DFT results

[DFT-r2SCAN] ZrCu2Tl2S4 [C2/m]: valence-band separation Ev1 − Ev2 = 0.25 eV
[DFT-r2SCAN] SnZn2SiAs4 [I-4]: valence-band separation Ev1 − Ev2 = 0.00 eV
[r2SCAN+rVV10] VAgK2Se4 [Fddd]: valence-band separation Ev1 − Ev2 = 0.07 eV
[DFT-r2SCAN] VThO4Cl [C2/m]: valence-band separation Ev1 − Ev2 = 0.14 eV
[DFT-r2SCAN] Cu2CdGeS4 [I-42m]: valence-band separation Ev1 − Ev2 = 0.00 eV
[r2SCAN+rVV10] Rb3GeSe3 [C2/m]: valence-band separation Ev1 − Ev2 = 0.09 eV
[DFT-r2SCAN] zinc nitrate [R-3]: valence-band separation Ev1 − Ev2 = 0.00 eV
[DFT-r2SCAN] HfAg2BaF8 [P2/m]: valence-band separation Ev1 − Ev2 = 0.29 eV
[r2SCAN+rVV10] Al2ZnTe3Se [P1]: valence-band separation Ev1 − Ev2 = 0.01 eV
[DFT-r2SCAN] indium(I) tetrafluoroborate [Pnma]: valence-band separation Ev1 − Ev2 = 0.00 eV
[r2SCAN+rVV10] Lu2GeI2 [R-3m]: valence-band separation Ev1 − Ev2 = 0.00 eV
[DFT-r2SCAN] Ho3GaO6 [Cmc21]: valence-band separation Ev1 − Ev2 = 0.10 eV
[DFT-r2SCAN] AlInCu2Se2S2 [P1]: valence-band separation Ev1 − Ev2 = 0.04 eV
[r2SCAN+rVV10] PSe [C2/m]: valence-band separation Ev1 − Ev2 = 1.29 eV
[r2SCAN+rVV10] K8I3Br4Cl [R-3m]: valence-band separation Ev1 − Ev2 = 0.00 eV
[r2SCAN+rVV10] VK2SeS2 [P-1]: valence-band separation Ev1 − Ev2 = 1.06 eV
[r2SCAN+rVV10] Tl3VSe4 [I-43m]: valence-band separation Ev1 − Ev2 = 0.00 eV
[DFT-r2SCAN] RbAsSeO6 [P312]: valence-band separation Ev1 − Ev2 = 0.01 eV
[r2SCAN+rVV10] LaNa2CsCl6 [R3]: valence-band separation Ev1 − Ev2 = 0.00 eV
[DFT-r2SCAN] NiBaC2 [Amm2]: valence-band separation Ev1 − Ev2 = 0.69 eV
[DFT-r2SCAN] melilite-type V2ZnNa2O7: valence-band separation Ev1 − Ev2 = 0.00 eV
[DFT-r2SCAN] La4N2S3 [C2/c]: valence-band separation Ev1 − Ev2 = 0.00 eV
[DFT-r2SCAN] Cs2UF8 [Imm2]: valence-band separation Ev1 − Ev2 = 0.00 eV
[r2SCAN+rVV10] C15H18ClNO2 [P-1]: valence-band separation Ev1 − Ev2 = 0.00 eV